Relaxed structures from a DFT study of Co on Si's site near the interface of pseudomorphic Si0.75Ge0.25 on Si(001)

They can include metastable forms and reference structures, such as a clean host or a free molecule. Learned potentials proposed many of the starting structures, and made any amorphous part.

A periodic cell (CoGe30Si209, net moment 1 μB), relaxed in r2SCAN:
240
Lattice="12.174 0 0 0 12.174 0 0 0 32.9198" pbc="T T T"
Si 7.908 0.597 0.691
Si 11.557 1.851 0.697
Si 3.031 3.03 0.715
Si 6.674 4.284 0.693
Ge 10.336 5.471 0.718
Si 1.823 6.682 0.713
Si 5.463 7.924 0.709
Ge 9.115 9.133 0.717
Ge 0.622 10.307 0.695
Si 4.262 11.564 0.719
Ge 0.003 0.022 2.094
Si 3.648 1.213 2.088
Ge 7.299 2.44 2.088
Si 10.957 3.627 2.112
Si 2.396 4.847 2.068
Si 6.095 6.105 2.059
Si 9.74 7.305 2.122
Si 1.22 8.477 2.113
Si 4.847 9.736 2.091
Si 8.464 10.975 2.092
Ge 4.238 5.493 3.445
Si 7.9 6.706 3.442
Si 1.851 0.608 3.477
Si 5.459 1.794 3.469
Si 9.149 3.022 3.485
Si 0.591 4.271 3.468
Si 11.568 7.889 3.481
Si 3.029 9.132 3.471
Si 6.66 10.35 3.466
Ge 10.296 11.563 3.503
Si 3.599 7.315 4.847
Si 7.28 8.512 4.795
Si 10.957 9.702 4.835
Si 2.453 10.969 4.832
Si 6.076 12.172 4.848
Si 9.703 1.234 4.904
Ge 1.191 2.431 4.881
Ge 4.855 3.622 4.883
Ge 8.516 4.873 4.859
Si 12.163 6.073 4.864
Si 7.872 0.627 6.24
Si 1.808 6.679 6.231
Ge 5.466 7.878 6.212
Ge 9.116 9.075 6.209
Ge 0.604 10.359 6.226
Si 4.248 11.609 6.21
Si 11.512 1.822 6.284
Si 3.015 3.045 6.291
Si 6.692 4.247 6.27
Si 10.363 5.46 6.259
Si 12.152 0.016 7.646
Si 3.641 1.219 7.627
Si 7.287 2.433 7.63
Si 2.411 4.873 7.631
Si 6.062 6.046 7.633
Si 9.697 7.243 7.625
Si 1.192 8.494 7.59
Ge 4.866 9.778 7.608
Ge 8.515 10.957 7.636
Si 10.927 3.649 7.654
Si 1.814 0.617 8.988
Si 5.462 1.848 8.988
Si 9.093 3.034 9.025
Si 0.591 4.261 9.005
Si 4.244 5.439 8.998
Si 7.881 6.641 8.99
Ge 11.531 7.912 9
Ge 2.991 9.137 9.006
Si 6.685 10.33 9.029
Si 10.357 11.566 9.034
Ge 6.103 0.019 10.383
Si 9.716 1.208 10.376
Si 1.23 2.441 10.351
Si 4.852 3.638 10.39
Si 8.435 4.848 10.393
Si 12.168 6.073 10.38
Ge 3.641 7.264 10.415
Ge 7.275 8.467 10.416
Si 10.934 9.749 10.42
Si 2.363 10.98 10.379
Ge 11.58 1.791 11.749
Si 3.025 3.042 11.747
Ge 10.295 5.5 11.742
Si 7.936 0.627 11.793
Si 6.623 4.278 11.816
Si 1.784 6.664 11.783
Si 9.11 9.152 11.789
Si 0.596 10.328 11.775
Ge 4.209 11.577 11.767
Si 5.454 7.82 11.86
Si 3.606 1.245 13.146
Si 7.307 2.457 13.126
Si 2.414 4.848 13.094
Si 9.675 7.328 13.144
Si 1.231 8.506 13.125
Ge 10.954 3.657 13.176
Ge 4.864 9.709 13.179
Si 8.517 10.973 13.158
Si 0.007 12.127 13.161
Si 5.964 6.023 13.309
Si 1.837 0.543 14.513
Ge 5.444 1.922 14.525
Si 9.081 3.082 14.534
Si 0.668 4.249 14.512
Ge 11.543 7.93 14.513
Si 3.046 9.013 14.549
Si 6.708 10.386 14.546
Si 10.349 11.556 14.516
Si 7.882 6.714 14.561
Co 5.611 5.935 15.501
Si 4.874 3.874 15.845
Si 3.776 7.146 15.832
Si 6.07 0.033 15.907
Ge 9.724 1.232 15.902
Ge 1.249 2.405 15.905
Si 8.536 4.9 15.92
Ge 0.044 6.062 15.922
Si 7.328 8.565 15.917
Si 10.957 9.772 15.918
Si 2.454 10.89 15.884
Si 3.111 3.109 17.235
Si 1.933 6.676 17.249
Si 4.257 11.56 17.25
Si 7.882 0.609 17.287
Si 11.571 1.833 17.3
Si 6.71 4.298 17.279
Si 10.357 5.474 17.297
Si 5.508 7.918 17.264
Si 9.152 9.146 17.285
Si 0.626 10.351 17.263
Si 0.015 0 18.635
Si 3.679 1.245 18.592
Si 7.307 2.447 18.636
Si 2.452 4.868 18.648
Si 9.761 7.314 18.64
Si 1.262 8.512 18.598
Si 4.877 9.749 18.628
Si 8.525 10.965 18.645
Si 10.965 3.655 18.655
Si 6.118 6.111 18.658
Si 1.849 0.634 19.972
Si 5.483 1.835 19.991
Si 9.135 3.048 20.003
Si 0.624 4.268 20.005
Si 4.278 5.487 19.998
Si 7.944 6.712 20.015
Si 11.605 7.911 19.977
Si 3.057 9.136 19.989
Si 6.703 10.347 19.998
Si 10.361 11.57 19.997
Si 10.978 9.738 21.345
Si 2.453 10.975 21.339
Si 6.096 0.006 21.352
Si 9.748 1.219 21.361
Si 1.23 2.44 21.357
Si 4.881 3.66 21.359
Si 8.535 4.874 21.367
Si 0.015 6.094 21.36
Si 3.665 7.313 21.358
Si 7.318 8.531 21.37
Si 7.922 0.609 22.719
Si 11.576 1.832 22.718
Si 3.053 3.051 22.719
Si 6.706 4.263 22.723
Si 10.362 5.484 22.723
Si 1.839 6.704 22.721
Si 5.488 7.918 22.723
Si 9.151 9.136 22.718
Si 0.625 10.36 22.706
Si 4.27 11.573 22.715
Si 0.008 0.004 24.078
Si 3.659 1.223 24.079
Si 7.313 2.435 24.082
Si 10.967 3.656 24.084
Si 2.442 4.875 24.082
Si 6.094 6.089 24.084
Si 9.748 7.308 24.083
Si 1.227 8.533 24.076
Si 4.877 9.746 24.079
Si 8.534 10.959 24.082
Si 1.832 0.615 25.441
Si 5.484 1.827 25.442
Si 9.138 3.044 25.443
Si 0.617 4.266 25.446
Si 4.267 5.481 25.444
Si 7.921 6.697 25.444
Si 11.574 7.92 25.441
Si 3.05 9.138 25.441
Si 6.704 10.349 25.441
Si 10.357 11.571 25.445
Si 6.09 0 26.804
Si 9.744 1.221 26.809
Si 1.222 2.439 26.807
Si 4.873 3.652 26.804
Si 8.523 4.868 26.805
Si 0.003 6.092 26.806
Si 3.654 7.309 26.801
Si 7.309 8.523 26.804
Si 10.96 9.742 26.806
Si 2.438 10.962 26.804
Si 7.913 0.61 28.167
Si 11.57 1.832 28.171
Si 3.048 3.046 28.168
Si 6.695 4.259 28.168
Si 10.348 5.477 28.166
Si 1.83 6.701 28.166
Si 5.48 7.912 28.161
Si 9.132 9.134 28.168
Si 0.613 10.351 28.166
Si 4.262 11.568 28.168
Si 0.004 0.002 29.528
Si 3.652 1.22 29.533
Si 7.298 2.431 29.532
Si 10.956 3.655 29.537
Si 2.436 4.873 29.527
Si 6.078 6.084 29.526
Si 9.732 7.301 29.525
Si 1.22 8.525 29.529
Si 4.871 9.735 29.522
Si 8.52 10.96 29.531
Si 1.826 0.609 30.895
Si 5.473 1.827 30.902
Si 9.123 3.039 30.892
Si 0.614 4.264 30.893
Si 4.254 5.479 30.899
Si 7.901 6.696 30.884
Si 11.561 7.907 30.879
Si 3.051 9.125 30.89
Si 6.689 10.349 30.889
Si 10.349 11.573 30.887
Si 8.49 4.864 32.24
Si 0.013 6.095 32.249
Si 7.27 8.514 32.244
Si 10.948 9.734 32.224
Si 2.467 10.959 32.243
Si 9.737 1.217 32.261
Si 1.214 2.436 32.258
Si 4.851 3.652 32.266
Si 3.644 7.303 32.269
Si 6.08 12.169 32.261

A periodic cell (CoGe30Si209, net moment 1 μB), relaxed in r2SCAN:
240
Lattice="12.174 0 0 0 12.174 0 0 0 32.9198" pbc="T T T"
Si 7.915 0.597 0.689
Si 11.564 1.852 0.694
Si 3.039 3.03 0.713
Si 6.681 4.285 0.692
Ge 10.344 5.473 0.716
Si 1.83 6.682 0.711
Si 5.47 7.923 0.708
Ge 9.122 9.132 0.714
Ge 0.629 10.306 0.692
Si 4.27 11.562 0.716
Ge 0.014 0.023 2.087
Si 3.661 1.213 2.082
Ge 7.311 2.441 2.084
Si 10.97 3.631 2.106
Si 2.408 4.848 2.064
Si 6.106 6.106 2.058
Si 9.751 7.307 2.12
Si 1.231 8.478 2.109
Si 4.858 9.736 2.089
Si 8.474 10.976 2.087
Ge 4.25 5.493 3.442
Si 7.913 6.708 3.439
Si 1.865 0.606 3.467
Si 5.472 1.795 3.463
Si 9.165 3.026 3.478
Si 0.604 4.271 3.461
Si 11.581 7.892 3.477
Si 3.04 9.132 3.467
Si 6.673 10.35 3.462
Ge 10.308 11.565 3.494
Si 6.091 0 4.84
Si 3.614 7.316 4.843
Si 7.298 8.515 4.793
Si 10.973 9.708 4.828
Si 2.465 10.97 4.825
Si 9.724 1.239 4.892
Ge 1.212 2.43 4.869
Ge 4.871 3.622 4.878
Ge 8.534 4.875 4.853
Si 0.006 6.075 4.856
Si 7.894 0.634 6.222
Si 1.823 6.681 6.225
Ge 5.482 7.881 6.206
Ge 9.137 9.08 6.205
Ge 0.617 10.365 6.222
Si 4.263 11.611 6.197
Si 11.538 1.819 6.27
Si 3.031 3.044 6.283
Si 6.71 4.248 6.262
Si 10.384 5.462 6.251
Si -0.001 0.022 7.647
Si 3.656 1.216 7.617
Si 7.309 2.432 7.617
Si 10.96 3.645 7.635
Si 2.43 4.874 7.622
Si 6.085 6.048 7.624
Si 9.728 7.247 7.618
Si 1.207 8.499 7.581
Ge 4.886 9.785 7.597
Ge 8.543 10.973 7.62
Si 1.836 0.622 8.991
Si 5.481 1.84 8.97
Si 9.131 3.023 8.995
Si 0.613 4.262 8.999
Si 4.263 5.441 8.984
Si 7.91 6.646 8.973
Ge 11.558 7.914 9.005
Ge 3.005 9.15 8.99
Si 6.71 10.353 9.002
Si 10.378 11.571 9.035
Si 8.496 4.839 10.348
Ge 6.118 0.021 10.382
Si 9.735 1.213 10.378
Si 1.253 2.449 10.353
Si 4.873 3.631 10.362
Si 0.028 6.07 10.385
Ge 3.655 7.275 10.388
Ge 7.315 8.497 10.373
Si 10.954 9.753 10.421
Si 2.38 10.982 10.381
Si 3.055 3.05 11.744
Si 6.685 4.257 11.734
Ge 10.323 5.505 11.74
Si 7.947 0.633 11.795
Ge 11.602 1.797 11.752
Si 1.825 6.66 11.786
Si 5.488 7.862 11.784
Si 9.128 9.153 11.785
Si 0.613 10.328 11.779
Ge 4.224 11.573 11.773
Si 3.622 1.25 13.149
Si 7.33 2.474 13.126
Si 2.593 4.892 13.141
Si 5.969 6.011 13.142
Si 9.654 7.318 13.145
Si 1.237 8.496 13.129
Ge 11.008 3.674 13.182
Ge 4.87 9.693 13.184
Si 8.522 10.971 13.155
Si 0.019 12.128 13.165
Si 1.846 0.55 14.518
Ge 5.457 1.925 14.533
Si 9.116 3.09 14.535
Si 0.745 4.275 14.515
Co 4.27 5.488 14.523
Si 7.818 6.686 14.517
Ge 11.534 7.923 14.508
Si 6.712 10.379 14.548
Si 10.353 11.554 14.516
Si 3.039 9.012 14.562
Si 6.069 0.024 15.913
Ge 9.721 1.227 15.902
Ge 1.249 2.409 15.913
Si 4.819 3.827 15.922
Si 8.497 4.898 15.902
Ge 0.034 6.06 15.926
Si 3.698 7.154 15.924
Si 7.288 8.529 15.898
Si 10.941 9.761 15.917
Si 2.446 10.894 15.893
Si 7.875 0.606 17.294
Si 11.563 1.831 17.302
Si 3.075 3.064 17.308
Si 6.688 4.29 17.284
Si 10.324 5.466 17.28
Si 1.863 6.697 17.323
Si 5.478 7.913 17.279
Si 9.118 9.127 17.266
Si 0.609 10.347 17.267
Si 4.25 11.556 17.263
Si 3.661 1.21 18.641
Si 7.291 2.445 18.641
Si 9.739 7.306 18.635
Si 1.219 8.533 18.649
Si 4.866 9.743 18.64
Si 8.509 10.95 18.638
Si 0.002 12.171 18.64
Si 10.945 3.655 18.651
Si 2.432 4.866 18.677
Si 6.096 6.104 18.658
Si 1.826 0.613 20
Si 5.477 1.825 20.009
Si 9.12 3.042 20.007
Si 0.596 4.263 20.018
Si 4.268 5.483 20.017
Si 7.922 6.704 20.014
Si 11.563 7.915 20.001
Si 3.044 9.14 20.007
Si 6.691 10.346 20.007
Si 10.343 11.561 19.994
Si 6.089 0 21.368
Si 9.736 1.212 21.362
Si 1.212 2.433 21.368
Si 4.87 3.652 21.371
Si 8.522 4.87 21.369
Si 12.168 6.093 21.371
Si 3.651 7.311 21.37
Si 7.304 8.526 21.372
Si 10.951 9.74 21.363
Si 2.435 10.964 21.368
Si 7.915 0.606 22.729
Si 11.56 1.823 22.726
Si 3.04 3.046 22.727
Si 6.697 4.26 22.73
Si 10.346 5.479 22.732
Si 1.824 6.7 22.728
Si 5.477 7.915 22.73
Si 9.13 9.133 22.731
Si 0.605 10.35 22.723
Si 4.261 11.569 22.728
Si 12.171 -0.001 24.089
Si 3.65 1.221 24.088
Si 7.306 2.433 24.089
Si 10.956 3.651 24.089
Si 2.432 4.872 24.087
Si 6.086 6.087 24.089
Si 9.736 7.305 24.091
Si 1.214 8.526 24.088
Si 4.869 9.742 24.088
Si 8.522 10.958 24.094
Si 1.824 0.611 25.448
Si 5.478 1.826 25.447
Si 0.608 4.262 25.449
Si 4.259 5.478 25.447
Si 11.563 7.914 25.45
Si 3.041 9.134 25.447
Si 9.131 3.041 25.45
Si 7.912 6.694 25.451
Si 6.694 10.348 25.451
Si 10.348 11.566 25.454
Si 6.084 0 26.81
Si 9.739 1.218 26.816
Si 1.217 2.437 26.811
Si 4.869 3.651 26.807
Si 8.519 4.866 26.811
Si 12.172 6.087 26.811
Si 3.65 7.306 26.805
Si 7.304 8.521 26.81
Si 10.956 9.739 26.813
Si 2.434 10.959 26.808
Si 7.909 0.608 28.171
Si 11.567 1.829 28.175
Si 3.045 3.044 28.17
Si 6.692 4.257 28.171
Si 10.345 5.474 28.17
Si 1.827 6.697 28.168
Si 5.477 7.909 28.165
Si 9.129 9.131 28.172
Si 0.611 10.349 28.169
Si 4.258 11.566 28.172
Si 0.005 0.001 29.53
Si 3.652 1.22 29.535
Si 7.298 2.431 29.535
Si 10.956 3.653 29.54
Si 2.437 4.872 29.529
Si 6.078 6.083 29.529
Si 9.733 7.3 29.527
Si 1.221 8.524 29.53
Si 4.872 9.734 29.524
Si 8.52 10.958 29.534
Si 1.828 0.608 30.896
Si 5.474 1.826 30.903
Si 9.124 3.038 30.894
Si 0.616 4.263 30.893
Si 4.256 5.478 30.899
Si 7.902 6.695 30.885
Si 11.564 7.906 30.879
Si 3.054 9.124 30.89
Si 6.691 10.347 30.89
Si 10.351 11.571 30.887
Si 8.495 4.865 32.24
Si 0.019 6.095 32.248
Si 7.276 8.513 32.244
Si 10.954 9.733 32.223
Si 2.473 10.958 32.242
Si 9.743 1.216 32.261
Si 1.22 2.436 32.256
Si 4.857 3.652 32.266
Si 3.65 7.302 32.268
Si 6.086 12.169 32.26

A periodic cell (CoGe30Si209, charge +1), relaxed in r2SCAN:
240
Lattice="12.174 0 0 0 12.174 0 0 0 32.9198" pbc="T T T"
Si 7.915 0.597 0.691
Si 11.564 1.851 0.695
Si 3.038 3.03 0.714
Si 6.681 4.285 0.693
Ge 10.344 5.473 0.718
Si 1.829 6.683 0.712
Si 5.47 7.924 0.709
Ge 9.122 9.133 0.716
Ge 0.629 10.307 0.693
Si 4.27 11.563 0.718
Ge 0.013 0.023 2.09
Si 3.659 1.213 2.085
Ge 7.31 2.441 2.087
Si 10.968 3.63 2.11
Si 2.407 4.848 2.065
Si 6.106 6.107 2.059
Si 9.752 7.309 2.123
Si 1.231 8.479 2.111
Si 4.859 9.737 2.091
Si 8.474 10.977 2.091
Ge 4.249 5.495 3.442
Si 7.913 6.708 3.442
Si 1.862 0.608 3.472
Si 5.47 1.795 3.465
Si 9.162 3.025 3.482
Si 0.602 4.273 3.464
Si 11.581 7.894 3.482
Si 3.041 9.134 3.47
Si 6.673 10.351 3.467
Ge 10.308 11.566 3.5
Si 6.089 0.001 4.845
Si 3.613 7.317 4.845
Si 7.298 8.514 4.797
Si 10.974 9.71 4.836
Si 2.466 10.971 4.83
Si 9.72 1.238 4.901
Ge 1.208 2.433 4.874
Ge 4.869 3.624 4.879
Ge 8.533 4.876 4.857
Si 0.004 6.076 4.861
Si 7.887 0.634 6.232
Si 1.822 6.681 6.228
Ge 5.481 7.881 6.208
Ge 9.139 9.077 6.212
Ge 0.62 10.369 6.231
Si 4.261 11.613 6.206
Si 11.534 1.824 6.279
Si 3.03 3.047 6.286
Si 6.708 4.25 6.264
Si 10.382 5.462 6.258
Si 3.656 1.223 7.624
Si 7.305 2.438 7.625
Si 10.954 3.651 7.648
Si 2.429 4.875 7.626
Si 6.081 6.05 7.627
Si 9.728 7.244 7.629
Si 1.208 8.497 7.587
Ge 4.883 9.782 7.602
Ge 8.538 10.967 7.626
Si 0 0.03 7.654
Si 1.84 0.631 9.002
Si 5.479 1.85 8.981
Si 9.121 3.03 9.009
Si 0.616 4.264 9.007
Si 4.262 5.443 8.99
Si 7.903 6.645 8.983
Ge 11.563 7.911 9.015
Ge 3.005 9.146 8.998
Si 6.703 10.347 9.013
Si 10.376 11.572 9.031
Ge 6.119 0.027 10.38
Si 9.734 1.213 10.374
Si 1.256 2.461 10.372
Si 4.869 3.643 10.382
Si 8.482 4.848 10.369
Si 0.033 6.066 10.398
Ge 3.655 7.268 10.403
Ge 7.309 8.489 10.392
Si 10.949 9.755 10.415
Si 2.375 10.981 10.38
Ge 10.322 5.507 11.743
Si 7.952 0.629 11.789
Ge 11.598 1.796 11.75
Si 3.063 3.061 11.777
Si 6.668 4.261 11.773
Si 1.831 6.665 11.813
Si 5.473 7.859 11.815
Si 9.129 9.156 11.785
Si 0.603 10.336 11.773
Ge 4.223 11.578 11.759
Si 3.616 1.239 13.15
Si 7.335 2.462 13.126
Si 9.674 7.328 13.14
Si 1.228 8.512 13.126
Ge 10.984 3.665 13.173
Si 2.547 4.886 13.206
Si 6.001 6.035 13.218
Ge 4.875 9.714 13.181
Si 8.527 10.973 13.154
Si 0.012 12.13 13.163
Si 1.836 0.554 14.514
Ge 5.473 1.87 14.514
Si 9.111 3.082 14.54
Si 0.692 4.26 14.534
Co 4.265 5.475 14.523
Si 7.867 6.701 14.538
Ge 11.538 7.933 14.513
Si 3.027 9.062 14.54
Si 6.721 10.376 14.544
Si 10.353 11.555 14.517
Si 3.697 7.194 15.846
Si 6.079 0.002 15.922
Ge 9.721 1.223 15.905
Ge 1.234 2.401 15.915
Si 4.835 3.782 15.859
Si 8.511 4.894 15.903
Ge 0.018 6.065 15.926
Si 7.306 8.538 15.901
Si 10.943 9.767 15.918
Si 2.438 10.914 15.899
Si 5.484 7.901 17.247
Si 7.88 0.603 17.296
Si 11.557 1.824 17.31
Si 3.075 3.069 17.277
Si 6.684 4.295 17.257
Si 10.325 5.465 17.292
Si 1.878 6.68 17.282
Si 9.128 9.133 17.274
Si 0.608 10.348 17.267
Si 4.252 11.554 17.26
Si 3.669 1.217 18.626
Si 7.285 2.447 18.627
Si 6.088 6.099 18.641
Si 9.738 7.306 18.637
Si 1.234 8.524 18.625
Si 4.861 9.73 18.623
Si 8.514 10.95 18.644
Si 0.002 12.168 18.645
Si 10.95 3.652 18.653
Si 2.445 4.866 18.658
Si 1.831 0.618 19.99
Si 5.478 1.829 20.001
Si 9.117 3.046 19.999
Si 0.606 4.263 20.008
Si 4.269 5.481 20.01
Si 7.916 6.701 20.005
Si 11.575 7.906 19.987
Si 3.047 9.131 19.998
Si 6.69 10.336 19.995
Si 10.345 11.56 20
Si 9.732 1.214 21.357
Si 1.217 2.435 21.362
Si 4.871 3.652 21.368
Si 8.519 4.87 21.364
Si 0.001 6.09 21.364
Si 3.653 7.307 21.366
Si 7.302 8.521 21.367
Si 10.961 9.734 21.355
Si 2.441 10.964 21.355
Si 6.086 12.169 21.355
Si 7.912 0.601 22.72
Si 11.561 1.826 22.718
Si 3.042 3.045 22.724
Si 6.696 4.259 22.728
Si 10.348 5.478 22.723
Si 1.827 6.699 22.725
Si 5.478 7.913 22.728
Si 9.135 9.127 22.721
Si 0.611 10.351 22.715
Si 4.262 11.567 22.721
Si 12.171 0 24.081
Si 3.651 1.218 24.084
Si 7.304 2.429 24.083
Si 10.956 3.651 24.084
Si 2.433 4.871 24.085
Si 6.087 6.085 24.088
Si 9.739 7.302 24.085
Si 1.218 8.526 24.083
Si 4.87 9.741 24.085
Si 8.524 10.954 24.085
Si 1.824 0.61 25.443
Si 5.478 1.823 25.445
Si 9.13 3.039 25.445
Si 0.608 4.261 25.446
Si 4.26 5.477 25.446
Si 7.914 6.693 25.447
Si 11.565 7.914 25.445
Si 3.044 9.133 25.445
Si 6.697 10.346 25.446
Si 10.349 11.565 25.447
Si 9.74 1.217 26.811
Si 1.217 2.436 26.808
Si 4.869 3.65 26.806
Si 8.519 4.864 26.807
Si 12.173 6.088 26.808
Si 3.651 7.305 26.804
Si 7.306 8.52 26.807
Si 10.957 9.739 26.809
Si 2.434 10.959 26.806
Si 6.086 12.172 26.807
Si 7.91 0.607 28.169
Si 11.567 1.828 28.172
Si 3.045 3.043 28.168
Si 6.692 4.256 28.17
Si 10.345 5.473 28.167
Si 1.827 6.697 28.167
Si 5.479 7.909 28.163
Si 9.13 9.131 28.17
Si 0.611 10.348 28.167
Si 4.259 11.566 28.17
Si 0.005 0 29.529
Si 3.652 1.219 29.534
Si 7.299 2.43 29.534
Si 10.957 3.652 29.538
Si 2.437 4.872 29.528
Si 6.079 6.082 29.528
Si 9.733 7.299 29.526
Si 1.221 8.523 29.529
Si 4.872 9.734 29.523
Si 8.521 10.958 29.532
Si 1.829 0.608 30.895
Si 5.475 1.825 30.903
Si 9.125 3.038 30.894
Si 0.616 4.263 30.893
Si 4.256 5.478 30.899
Si 7.903 6.695 30.885
Si 11.563 7.906 30.879
Si 3.054 9.124 30.89
Si 6.691 10.348 30.89
Si 10.352 11.571 30.887
Si 8.496 4.865 32.241
Si 0.019 6.095 32.248
Si 7.276 8.514 32.244
Si 10.953 9.733 32.223
Si 2.473 10.958 32.243
Si 9.742 1.217 32.261
Si 1.22 2.436 32.257
Si 4.857 3.652 32.266
Si 3.65 7.302 32.269
Si 6.086 12.169 32.261
